compound; system; functional; remark; calculated Γ-point band gap of the cell at the transition state [eV]; calculated zone-centre energy gap of the cell at the product geometry [eV]
amorphous InGaZnO4; reaction In-O + NH3 → In-NH2 + H-O of one molecule with one In-O bond, at one 2.19 Å bond picked as typical, with the attacked In bonded to 6 O, and the leaving O to 4 In at angles of 108°, 112° and 139° to the bond; PBE0-D3(BJ) on r2SCAN+rVV10 geometries; "a learned potential made the glass; the attacked bond doesn't fully break"; 2.96; 3.04